Within HSE06 on r2SCAN geometries, ZnO (space group P63mc) doped with 1.2×10²¹ cm⁻³ Lu (2.78% of the Zn sublattice) (periodic neutral impurities, r2SCAN lattice of the undoped host, spin-orbit coupling neglected) (remark: not checked against measurements) is found to have a Fermi level relative to the conduction band minimum of the undoped host at the same electron concentration with a jellium background of 1.214 eV.
β-Ga2O3 (C2/m) with Si on 2.5% of the Ga sites (9.5×10²⁰ cm⁻³) (periodic array of neutral dopants, site beside 4 O, at the undoped r2SCAN lattice, no spin-orbit coupling) was studied in TASK on r2SCAN geometries (remark: not checked against measurements), where its EF relative to the CB edge equals 0.964 eV.
SiGe (F-43m) with P on 3.7% of the Ge sites (8.7×10²⁰ cm⁻³) (ordered alloy, periodic array of neutral dopants, at the undoped r2SCAN lattice, no spin-orbit coupling) was studied in LAK on r2SCAN geometries (remark: not checked against measurements), where its rigid-band EF − E_CBM of the pure host at equal electron concentration equals 0.252 eV and its rigid-band DOS at EF of the host at the same n-type carrier concentration equals 5.5e+21 per eV per cm³.
Within LAK on r2SCAN geometries, 4H-SiC (space group P6₃mc) with 0.781% of the C atoms replaced by P (3.8×10²⁰ cm⁻³) (charge-neutral periodic doping, quasicubic site bonded to 4 silicon atoms, cell fixed to the undoped r2SCAN lattice, dopant site symmetry 3m, no spin-orbit interaction) (remark: not checked against measurements; another form is close in energy, and other methods may prefer it) is found to have a rigid-band EF − E_CBM of the pure host at equal electron concentration of 0.207 eV and a rigid-band DOS at EF of the host at the same n-type carrier concentration of 4e+21 per eV per cm³.